DFT results

We ran DFT (PBEsol) on FeCo in Cmme and found that its density of states within about 0.2 eV of the Fermi level is 1.074 states/eV per atom, its mean Fermi velocity is 2.740 10⁵ m/s, its spin polarisation near the Fermi level is -63.08 % and its largest spin moment on one atom is 2.545 μB. Experimentally, FeCo (Pm-3m) has an ordered moment of 2.9 μB (for Fe).
We ran RPBE+SOC on Pd (at p = 5 GPa) and found that its density of states within about 0.2 eV of the Fermi level is 1.989 states/eV per atom and its mean Fermi velocity is 2.970 10⁵ m/s.
We ran SCAN on Pb3HgVP4 in P-43m (at 2 GPa) (remark: doubtful) and found that its density of states within about 0.2 eV of the Fermi level is 0.437 states/eV per atom.
When Pt2Ni2GeSi3 in Pm (+1.6% biaxial strain in the (100) plane) is calculated with WC, the density of states within about 0.2 eV of the Fermi level is 0.376 states/eV per atom.
We ran DFT-LDA on FeRuNb2 in P4/mmm and found that its density of states within about 0.2 eV of the Fermi level is 0.909 states/eV per atom, its mean Fermi velocity is 3.228 10⁵ m/s, its spin polarisation near the Fermi level is 35.98 % and its largest spin moment on one atom is 1.347 μB.
When PdCo4 in Cmcm (uniaxial [100] strain of -1.5%) is calculated with DFT (PBE), the density of states within about 0.2 eV of the Fermi level is 0.846 states/eV per atom, the spin polarisation near the Fermi level is -63.42 %, the largest spin moment on one atom is 1.875 μB, the energy relative to the unstrained cell is 1.490 meV/atom and the uniaxial stress, positive in tension is -3.006 GPa.
When NiPtCo2Fe4 in C2/m (under biaxial strain of +2% in the (001) plane, other dimensions fixed) is calculated with DFT (PBE), the density of states within about 0.2 eV of the Fermi level is 0.956 states/eV per atom, the spin polarisation near the Fermi level is -66.56 %, the largest spin moment on one atom is 2.709 μB, the energy relative to the unstrained cell is 13.28 meV/atom and the mean in-plane stress, positive in tension is 8.400 GPa.
When beta-Ni4Mo (+1% biaxial strain parallel to (001)) is calculated with DFT (PBE), the density of states within about 0.2 eV of the Fermi level is 1.051 states/eV per atom, the energy relative to the unstrained cell is 1.519 meV/atom and the mean in-plane stress, positive in tension is 2.312 GPa.
We ran optB88-vdW on cubic perovskite CoSrO3 in Pm-3m (-1.6% biaxial strain parallel to (001)) and found that its density of states within about 0.2 eV of the Fermi level is 0.693 states/eV per atom, its spin polarisation near the Fermi level is -75.60 % and its largest spin moment on one atom is 1.843 μB. Experiment gives CoSrO3 (cubic perovskite, Pm-3m) an ordered moment of 2.5 μB (single crystal, for Co, high-pressure synthesis).
When LiAlPCl in R3m is calculated with DFT-LDA, the density of states within about 0.2 eV of the Fermi level is 0.407 states/eV per atom and the mean Fermi velocity is 2.372 10⁵ m/s.
When AgCoCa2 in P4/mmm (under biaxial strain of +2% in the (001) plane, other dimensions fixed) is calculated with revPBE, the density of states within about 0.2 eV of the Fermi level is 1.183 states/eV per atom, the mean Fermi velocity is 2.191 10⁵ m/s, the spin polarisation near the Fermi level is -67.98 %, the largest spin moment on one atom is 1.351 μB, the energy relative to the unstrained cell is 5.893 meV/atom and the mean in-plane stress, positive in tension is 1.646 GPa.
We ran DFT-LDA on VSiC2 in P63mc (using the WSiC2 cell parameters) and found that its density of states within about 0.2 eV of the Fermi level is 0.545 states/eV per atom.